BaTiSe3 (space group Pnma) by r2SCAN+rVV10 -> magnetization M 0.00 μB/atom
Nb₄VGe₃ (space group I4/mcm, #140) by r2SCAN meta-GGA -> magnetization M 0.00 μB/atom